formula & system & method & remark & core-level I 3d5/2 binding energy (from the vacuum level of the adsorbate-free surface, calibrated to one measured line) [eV] \\
\hline
hydroxyl-terminated hexagonal La$_2$O$_3$(0001) with a surface OH density of 10.0 nm⁻² & I atom (bonded to 2 La of the surface; accepting 2 H bonds from O) of reacted SiH2I2 (split into H2ISi (on O) and I (on La)), θ = 0.83 nm⁻² & HSE06 ΔSCF on r²SCAN+rVV10 geometries & its lab check passed, but had no case like this; one of several forms of this termination; the surface is metastable, as it has a lower form; other products may be lower; a little less sure, as it converged slowly & 622.53 \\